Simulation summary

r2SCAN + T-matrix and Boltzmann transport run on 3C-SiC in F-43m, no. 216, Ir on the Si site, defects of charge +1 at 1×10²⁰ cm⁻³, 300 K, single-mode relaxation time approximation, no scattering by free electrons or holes (remark: this method missed its lab check on dopants that give free carriers; the defect's scattering is probably a little low) finished: cut-off frequency below which phonon modes account for 50% of the lattice heat conduction = 6.3 THz, phonon mean free path at 50% cumulative thermal conductivity = 90 nm